Relaxed structures from a DFT study of Sb on Ge's site at the 90° Shockley partial in Ge (Fd-3m)

They can include metastable forms and reference structures, such as a clean host or a free molecule. Learned potentials proposed many of the starting structures, and made any amorphous part.

The defect in the dipole's cell (Ge575Sb, charge -1), relaxed in r2SCAN:
576
Lattice="19.6666 -19.7399 -0.006 21.9507 19.7399 -0.0039 0 0 16.0607" pbc="T T T"
Ge 17.193 -13.555 0.035
Ge 24.108 -13.554 0.038
Ge 19.503 -12.733 0.03
Ge 26.374 -12.681 0.032
Ge 12.456 -10.284 0.027
Ge 19.466 -10.271 -0.007
Ge 7.798 -6.946 0.05
Ge 10.129 -6.042 0.046
Ge 32.101 3.526 0.041
Ge 32.082 6.047 0.032
Ge 34.414 6.953 0.036
Ge 27.411 9.461 0
Ge 22.743 10.286 -0.005
Ge 29.753 10.29 0.027
Ge 15.839 12.7 0.017
Ge 22.711 12.747 0.03
Ge 18.109 13.566 0.026
Ge 25.023 13.57 0.042
Ge 21.94 -16.853 0.086
Ge 17.299 -16.015 0.068
Ge 10.117 -3.519 0.07
Ge 33.219 -3.024 0.073
Ge 5.279 -2.868 0.105
Ge 39.679 -0.41 0.129
Ge 36.947 2.881 0.07
Ge 9.037 3.033 0.117
Ge 4.541 3.733 0.095
Ge 18.018 16.017 0.067
Ge 24.923 16.03 0.08
Ge 20.287 16.864 0.075
Ge 2.596 0.426 0.174
Ge 37.346 0.426 0.159
Ge 4.947 -0.407 0.253
Ge 32.86 -0.626 0.413
Ge 9.483 0.654 0.547
Ge 11.854 0.671 1.497
Ge 30.554 -0.665 1.569
Ge 16.433 -0.414 1.774
Ge 18.79 0.415 1.844
Ge 25.736 0.423 1.811
Ge 29.776 -10.215 1.947
Ge 32.085 -7.073 1.949
Ge 27.537 -6.16 1.939
Ge 20.769 -3.7 1.915
Ge 27.611 -3.715 1.908
Ge 13.724 -3.629 1.901
Ge 29.938 -3.02 1.896
Ge 16.125 -2.864 1.901
Ge 23.102 -2.86 1.913
Ge 23.377 -0.406 1.859
Ge 19.091 2.867 1.901
Ge 26.07 2.872 1.922
Ge 12.303 3.052 1.868
Ge 28.474 3.648 1.908
Ge 21.424 3.71 1.916
Ge 14.615 3.758 1.885
Ge 14.675 6.198 1.927
Ge 16.976 7.002 1.948
Ge 10.12 7.11 1.944
Ge 20.668 -13.559 2.045
Ge 16.005 -12.74 2.038
Ge 22.959 -12.726 2.039
Ge 15.974 -10.269 2.005
Ge 22.921 -10.27 1.998
Ge 18.302 -9.452 1.996
Ge 11.289 -9.423 2.037
Ge 25.212 -9.423 1.99
Ge 18.333 -6.987 1.957
Ge 25.236 -6.976 1.956
Ge 11.301 -6.913 2.041
Ge 20.661 -6.162 1.952
Ge 34.365 -6.248 2.026
Ge 13.659 -6.115 1.959
Ge 28.544 6.132 1.966
Ge 21.539 6.172 1.952
Ge 30.909 6.919 2.03
Ge 23.869 6.999 1.964
Ge 16.998 9.446 1.984
Ge 30.92 9.429 2.034
Ge 23.905 9.465 1.999
Ge 12.432 10.251 1.952
Ge 19.291 10.287 1.995
Ge 26.235 10.283 2.011
Ge 19.254 12.742 2.032
Ge 26.211 12.756 2.045
Ge 21.547 13.572 2.042
Ge 18.486 -16.847 2.085
Ge 20.775 -16.016 2.086
Ge 13.683 -13.581 2.05
Ge 6.587 -6.146 2.063
Ge 34.319 -3.824 2.079
Ge 6.508 -3.67 2.101
Ge 36.545 -2.893 2.076
Ge 8.825 -2.767 2.116
Ge 40.769 0.43 2.146
Ge 33.411 2.771 2.062
Ge 5.688 2.898 2.114
Ge 35.717 3.687 2.069
Ge 7.908 3.83 2.112
Ge 7.85 6.262 2.051
Ge 21.446 16.028 2.081
Ge 23.736 16.859 2.094
Ge 1.491 -0.415 2.174
Ge 36.274 -0.432 2.176
Ge 6.051 0.446 2.289
Ge 33.942 0.35 2.342
Ge 8.429 -0.324 2.482
Ge 12.921 -0.31 3.58
Sb 29.247 0.276 3.758
Ge 15.317 0.426 3.757
Ge 28.634 -7.01 3.949
Ge 30.946 -6.293 3.95
Ge 30.969 -3.888 3.938
Ge 17.275 -3.699 3.915
Ge 24.196 -3.704 3.929
Ge 19.634 -2.875 3.919
Ge 26.512 -2.897 3.919
Ge 12.555 -2.761 3.9
Ge 19.906 -0.42 3.858
Ge 26.681 -0.446 3.873
Ge 22.253 0.427 3.87
Ge 15.664 2.872 3.884
Ge 22.553 2.881 3.922
Ge 17.982 3.698 3.911
Ge 24.913 3.71 3.928
Ge 11.255 3.937 3.901
Ge 11.26 6.339 3.939
Ge 13.575 7.041 3.938
Ge 19.498 -12.737 4.046
Ge 26.372 -12.682 4.047
Ge 12.457 -10.282 4.043
Ge 19.461 -10.277 4.009
Ge 26.341 -10.248 4.002
Ge 14.795 -9.448 4.009
Ge 21.77 -9.45 4.001
Ge 28.63 -9.43 3.957
Ge 14.822 -6.964 3.971
Ge 21.796 -6.992 3.966
Ge 17.175 -6.165 3.959
Ge 24.104 -6.158 3.96
Ge 29.654 2.905 3.951
Ge 32.086 6.051 4.047
Ge 18.088 6.157 3.951
Ge 25.025 6.176 3.968
Ge 20.399 6.996 3.964
Ge 27.38 6.976 3.981
Ge 13.579 9.46 3.958
Ge 20.432 9.457 3.999
Ge 27.411 9.459 4.015
Ge 15.87 10.27 3.997
Ge 22.744 10.285 4.011
Ge 29.753 10.288 4.043
Ge 15.836 12.704 4.04
Ge 22.711 12.747 4.046
Ge 18.106 13.569 4.044
Ge 21.939 -16.854 4.104
Ge 17.291 -16.021 4.086
Ge 17.189 -13.56 4.052
Ge 24.107 -13.555 4.054
Ge 7.798 -6.947 4.065
Ge 10.13 -6.042 4.062
Ge 10.117 -3.519 4.085
Ge 33.201 -2.985 4.078
Ge 5.278 -2.868 4.122
Ge 36.938 2.872 4.089
Ge 9.037 3.032 4.131
Ge 32.131 3.532 4.055
Ge 4.54 3.731 4.111
Ge 34.417 6.955 4.051
Ge 25.023 13.569 4.058
Ge 18.015 16.02 4.088
Ge 24.923 16.03 4.097
Ge 20.285 16.864 4.095
Ge 39.666 -0.411 4.158
Ge 2.592 0.424 4.197
Ge 37.325 0.414 4.193
Ge 32.72 -0.588 4.283
Ge 4.944 -0.407 4.272
Ge 9.485 0.654 4.561
Ge 11.857 0.67 5.511
Ge 16.435 -0.415 5.79
Ge 20.761 -3.704 5.934
Ge 27.592 -3.738 5.935
Ge 13.725 -3.63 5.917
Ge 29.897 -3.004 5.925
Ge 16.126 -2.865 5.916
Ge 23.09 -2.864 5.935
Ge 30.525 -0.627 5.89
Ge 23.321 -0.406 5.899
Ge 18.792 0.413 5.861
Ge 25.652 0.437 5.899
Ge 19.091 2.865 5.916
Ge 26.05 2.88 5.938
Ge 12.304 3.052 5.883
Ge 21.424 3.709 5.933
Ge 14.616 3.757 5.9
Ge 14.676 6.197 5.941
Ge 15.97 -10.275 6.021
Ge 22.915 -10.276 6.014
Ge 29.776 -10.217 5.96
Ge 18.298 -9.456 6.011
Ge 25.205 -9.432 6.005
Ge 32.086 -7.082 5.958
Ge 18.328 -6.991 5.973
Ge 25.224 -6.988 5.972
Ge 20.656 -6.166 5.969
Ge 27.522 -6.177 5.954
Ge 34.355 -6.228 6.041
Ge 13.659 -6.116 5.974
Ge 28.452 3.667 5.976
Ge 28.535 6.145 5.997
Ge 21.539 6.171 5.968
Ge 30.906 6.915 6.049
Ge 16.977 7 5.964
Ge 23.87 6.999 5.98
Ge 10.12 7.108 5.958
Ge 16.999 9.445 6
Ge 23.906 9.464 6.014
Ge 12.433 10.244 5.964
Ge 19.291 10.287 6.011
Ge 26.236 10.282 6.027
Ge 19.253 12.742 6.048
Ge 18.482 -16.851 6.102
Ge 20.771 -16.019 6.103
Ge 13.673 -13.594 6.067
Ge 20.664 -13.563 6.061
Ge 15.996 -12.748 6.053
Ge 22.955 -12.731 6.055
Ge 11.288 -9.425 6.053
Ge 11.302 -6.915 6.057
Ge 6.588 -6.146 6.078
Ge 34.299 -3.797 6.084
Ge 6.509 -3.67 6.116
Ge 36.531 -2.884 6.093
Ge 8.827 -2.768 6.131
Ge 33.388 2.753 6.095
Ge 5.689 2.898 6.129
Ge 35.699 3.671 6.087
Ge 7.909 3.829 6.127
Ge 7.85 6.261 6.066
Ge 30.92 9.426 6.05
Ge 26.212 12.755 6.06
Ge 21.547 13.571 6.059
Ge 21.444 16.028 6.098
Ge 23.734 16.858 6.112
Ge 1.482 -0.417 6.198
Ge 36.187 -0.43 6.196
Ge 40.754 0.426 6.174
Ge 33.802 0.297 6.292
Ge 6.054 0.446 6.304
Ge 8.432 -0.324 6.497
Ge 12.923 -0.31 7.595
Ge 29.112 0.331 7.714
Ge 15.319 0.425 7.773
Ge 30.94 -3.934 7.931
Ge 17.271 -3.702 7.933
Ge 24.201 -3.696 7.947
Ge 19.629 -2.877 7.939
Ge 26.512 -2.871 7.931
Ge 12.556 -2.761 7.915
Ge 19.889 -0.421 7.888
Ge 26.767 -0.419 7.874
Ge 22.227 0.43 7.911
Ge 15.664 2.872 7.9
Ge 22.549 2.883 7.943
Ge 17.983 3.696 7.927
Ge 11.256 3.937 7.916
Ge 19.459 -10.278 8.024
Ge 26.337 -10.255 8.017
Ge 14.79 -9.454 8.024
Ge 21.769 -9.45 8.017
Ge 28.625 -9.442 7.972
Ge 14.819 -6.969 7.987
Ge 21.796 -6.991 7.982
Ge 28.625 -7.025 7.961
Ge 30.942 -6.329 7.961
Ge 17.171 -6.169 7.976
Ge 24.104 -6.152 7.975
Ge 29.61 2.762 7.96
Ge 24.91 3.713 7.954
Ge 18.089 6.155 7.966
Ge 25.022 6.179 7.988
Ge 11.261 6.339 7.953
Ge 13.576 7.04 7.953
Ge 20.4 6.995 7.979
Ge 27.374 6.987 8.007
Ge 13.578 9.459 7.972
Ge 20.433 9.456 8.013
Ge 27.41 9.466 8.036
Ge 15.868 10.273 8.009
Ge 22.745 10.284 8.026
Ge 15.832 12.709 8.048
Ge 21.938 -16.856 8.118
Ge 17.286 -16.025 8.101
Ge 17.184 -13.563 8.066
Ge 24.105 -13.558 8.069
Ge 19.495 -12.739 8.062
Ge 26.37 -12.687 8.063
Ge 12.451 -10.292 8.058
Ge 7.799 -6.947 8.08
Ge 10.13 -6.042 8.077
Ge 10.119 -3.519 8.1
Ge 33.156 -3.001 8.096
Ge 5.28 -2.869 8.136
Ge 36.931 2.87 8.106
Ge 9.038 3.032 8.146
Ge 32.076 3.5 8.069
Ge 4.54 3.73 8.126
Ge 32.07 6.028 8.064
Ge 34.403 6.942 8.065
Ge 29.753 10.288 8.059
Ge 22.713 12.745 8.061
Ge 18.103 13.571 8.059
Ge 25.025 13.568 8.073
Ge 18.006 16.024 8.1
Ge 24.924 16.029 8.112
Ge 20.277 16.865 8.11
Ge 39.628 -0.414 8.179
Ge 2.596 0.424 8.211
Ge 37.267 0.407 8.211
Ge 4.947 -0.408 8.287
Ge 32.638 -0.612 8.353
Ge 9.488 0.654 8.575
Ge 11.858 0.671 9.526
Ge 30.31 -0.627 9.589
Ge 16.43 -0.415 9.812
Ge 27.586 -3.744 9.938
Ge 13.724 -3.631 9.933
Ge 29.895 -3.021 9.91
Ge 16.124 -2.865 9.934
Ge 23.346 -0.405 9.914
Ge 18.784 0.414 9.889
Ge 25.687 0.43 9.89
Ge 19.09 2.866 9.935
Ge 12.304 3.052 9.898
Ge 14.616 3.757 9.915
Ge 15.967 -10.277 10.036
Ge 22.915 -10.276 10.029
Ge 29.775 -10.22 9.976
Ge 18.296 -9.457 10.027
Ge 25.205 -9.433 10.02
Ge 32.087 -7.09 9.974
Ge 18.328 -6.992 9.989
Ge 25.224 -6.989 9.986
Ge 20.656 -6.165 9.985
Ge 27.523 -6.182 9.965
Ge 13.658 -6.116 9.99
Ge 20.762 -3.704 9.952
Ge 23.091 -2.861 9.951
Ge 26.057 2.875 9.956
Ge 28.46 3.65 9.965
Ge 21.422 3.71 9.954
Ge 28.536 6.131 10.007
Ge 14.676 6.197 9.956
Ge 21.538 6.172 9.986
Ge 16.977 7 9.977
Ge 23.868 7 9.999
Ge 10.12 7.106 9.974
Ge 16.999 9.445 10.01
Ge 23.906 9.465 10.031
Ge 12.434 10.238 9.981
Ge 19.291 10.287 10.024
Ge 26.235 10.285 10.047
Ge 18.482 -16.85 10.115
Ge 20.772 -16.019 10.116
Ge 13.666 -13.596 10.081
Ge 20.664 -13.562 10.075
Ge 15.991 -12.751 10.068
Ge 22.955 -12.731 10.07
Ge 11.286 -9.426 10.067
Ge 11.301 -6.915 10.072
Ge 34.355 -6.23 10.053
Ge 6.588 -6.146 10.093
Ge 34.292 -3.796 10.094
Ge 6.511 -3.671 10.13
Ge 36.522 -2.882 10.108
Ge 8.828 -2.767 10.146
Ge 33.371 2.758 10.107
Ge 5.689 2.897 10.143
Ge 35.691 3.667 10.1
Ge 7.909 3.829 10.142
Ge 7.85 6.26 10.081
Ge 30.903 6.913 10.062
Ge 30.919 9.424 10.066
Ge 19.253 12.742 10.059
Ge 26.212 12.757 10.077
Ge 21.547 13.571 10.072
Ge 21.444 16.028 10.11
Ge 23.735 16.858 10.125
Ge 1.481 -0.417 10.206
Ge 36.139 -0.432 10.236
Ge 40.751 0.427 10.177
Ge 33.727 0.295 10.348
Ge 6.058 0.446 10.318
Ge 8.434 -0.324 10.511
Ge 12.918 -0.31 11.611
Ge 29.253 0.313 11.676
Ge 26.856 -0.412 11.846
Ge 15.312 0.427 11.791
Ge 30.948 -3.911 11.936
Ge 17.273 -3.7 11.949
Ge 26.532 -2.86 11.938
Ge 12.554 -2.761 11.931
Ge 19.904 -0.419 11.905
Ge 22.251 0.429 11.926
Ge 15.662 2.873 11.916
Ge 17.98 3.699 11.944
Ge 11.255 3.937 11.931
Ge 19.462 -10.275 12.039
Ge 26.34 -10.251 12.031
Ge 14.791 -9.451 12.04
Ge 21.772 -9.446 12.032
Ge 28.629 -9.437 11.987
Ge 14.82 -6.967 12.002
Ge 21.802 -6.986 11.997
Ge 28.63 -7.019 11.974
Ge 30.945 -6.313 11.968
Ge 17.173 -6.167 11.991
Ge 24.112 -6.146 11.989
Ge 24.215 -3.688 11.958
Ge 19.631 -2.875 11.955
Ge 29.637 2.765 11.953
Ge 22.555 2.882 11.959
Ge 24.916 3.71 11.969
Ge 18.087 6.158 11.981
Ge 25.024 6.176 12.004
Ge 11.26 6.339 11.97
Ge 13.576 7.038 11.97
Ge 20.398 6.997 11.995
Ge 27.378 6.977 12.018
Ge 13.579 9.456 11.989
Ge 20.432 9.457 12.028
Ge 15.87 10.268 12.02
Ge 22.744 10.285 12.042
Ge 21.941 -16.854 12.131
Ge 17.289 -16.02 12.114
Ge 17.186 -13.559 12.08
Ge 24.107 -13.556 12.083
Ge 19.497 -12.736 12.076
Ge 26.373 -12.684 12.077
Ge 12.453 -10.287 12.073
Ge 7.799 -6.947 12.096
Ge 10.129 -6.042 12.092
Ge 10.118 -3.519 12.116
Ge 33.174 -3.012 12.124
Ge 36.933 2.875 12.117
Ge 32.087 3.517 12.086
Ge 4.542 3.731 12.14
Ge 32.075 6.04 12.08
Ge 34.407 6.948 12.081
Ge 27.411 9.46 12.05
Ge 29.753 10.288 12.073
Ge 15.837 12.702 12.056
Ge 22.712 12.746 12.075
Ge 18.106 13.57 12.071
Ge 25.024 13.57 12.088
Ge 18.01 16.022 12.11
Ge 24.925 16.03 12.125
Ge 20.28 16.865 12.121
Ge 5.28 -2.869 12.15
Ge 39.639 -0.412 12.183
Ge 2.601 0.426 12.217
Ge 37.284 0.415 12.213
Ge 9.037 3.032 12.162
Ge 4.95 -0.407 12.297
Ge 32.717 -0.627 12.489
Ge 9.485 0.654 12.592
Ge 11.855 0.671 13.543
Ge 30.375 -0.636 13.601
Ge 16.429 -0.414 13.824
Ge 27.601 -3.732 13.95
Ge 13.722 -3.63 13.948
Ge 29.917 -3.022 13.93
Ge 16.123 -2.864 13.948
Ge 23.396 -0.404 13.918
Ge 18.784 0.416 13.897
Ge 25.764 0.42 13.888
Ge 19.09 2.868 13.949
Ge 12.303 3.052 13.914
Ge 14.615 3.758 13.932
Ge 22.92 -10.271 14.044
Ge 29.776 -10.216 13.992
Ge 18.301 -9.453 14.042
Ge 25.21 -9.427 14.035
Ge 32.088 -7.081 13.985
Ge 18.333 -6.988 14.004
Ge 25.233 -6.981 14
Ge 20.662 -6.161 13.999
Ge 27.533 -6.172 13.98
Ge 13.658 -6.115 14.005
Ge 20.772 -3.699 13.965
Ge 23.105 -2.856 13.962
Ge 26.075 2.871 13.966
Ge 28.48 3.633 13.974
Ge 21.424 3.711 13.967
Ge 28.544 6.12 14.018
Ge 14.675 6.198 13.974
Ge 21.537 6.173 14
Ge 16.975 7.001 13.992
Ge 23.868 7 14.013
Ge 10.12 7.108 13.99
Ge 16.998 9.446 14.026
Ge 23.905 9.465 14.046
Ge 12.434 10.244 13.994
Ge 19.291 10.286 14.039
Ge 18.487 -16.846 14.127
Ge 20.776 -16.015 14.129
Ge 13.676 -13.585 14.095
Ge 20.667 -13.559 14.089
Ge 16 -12.743 14.083
Ge 22.959 -12.727 14.084
Ge 15.972 -10.271 14.051
Ge 11.287 -9.424 14.082
Ge 11.3 -6.914 14.087
Ge 34.366 -6.249 14.065
Ge 6.587 -6.145 14.108
Ge 34.316 -3.822 14.109
Ge 6.509 -3.67 14.146
Ge 36.538 -2.888 14.122
Ge 33.392 2.777 14.122
Ge 35.708 3.682 14.116
Ge 7.851 6.262 14.097
Ge 30.906 6.918 14.078
Ge 30.919 9.427 14.081
Ge 26.234 10.285 14.058
Ge 19.254 12.741 14.074
Ge 26.211 12.757 14.091
Ge 21.548 13.571 14.086
Ge 21.446 16.027 14.122
Ge 23.736 16.858 14.138
Ge 8.826 -2.767 14.161
Ge 1.492 -0.416 14.213
Ge 36.211 -0.43 14.249
Ge 40.77 0.432 14.179
Ge 5.688 2.898 14.159
Ge 7.909 3.83 14.158
Ge 6.054 0.446 14.333
Ge 33.843 0.338 14.399
Ge 8.431 -0.324 14.527
Ge 12.918 -0.31 15.626
Ge 29.341 0.294 15.735
Ge 15.312 0.426 15.804
Ge 12.553 -2.761 15.946
Ge 19.909 -0.419 15.906
Ge 26.915 -0.415 15.869
Ge 22.259 0.427 15.918
Ge 15.663 2.872 15.931
Ge 11.255 3.937 15.947
Ge 26.343 -10.246 16.047
Ge 21.776 -9.442 16.046
Ge 28.632 -9.428 16.003
Ge 14.822 -6.965 16.016
Ge 21.807 -6.982 16.011
Ge 28.637 -7.007 15.993
Ge 30.955 -6.305 15.985
Ge 17.174 -6.165 16.005
Ge 24.118 -6.142 16.004
Ge 30.975 -3.901 15.958
Ge 17.275 -3.699 15.961
Ge 24.224 -3.683 15.971
Ge 19.633 -2.874 15.965
Ge 26.545 -2.856 15.953
Ge 29.661 2.76 15.969
Ge 22.559 2.882 15.969
Ge 17.98 3.7 15.958
Ge 24.923 3.706 15.976
Ge 18.087 6.159 15.997
Ge 25.026 6.174 16.015
Ge 11.26 6.339 15.985
Ge 13.574 7.043 15.986
Ge 20.398 6.998 16.01
Ge 27.38 6.977 16.024
Ge 13.577 9.463 16.005
Ge 20.432 9.458 16.044
Ge 15.871 10.267 16.039
Ge 14.794 -9.449 16.055
